DFT results

lanthanum indium oxide (LaIn3O6) in Ia-3 by r2SCAN meta-GGA => density 6.70 g/cm³, energy above competing phases 112 meV/atom, cohesive energy 5.03 eV/atom
LiLaY2TiO7 in P21 by r2SCAN meta-GGA => density 5.30 g/cm³, energy above competing phases 66 meV/atom, cohesive energy 6.69 eV/atom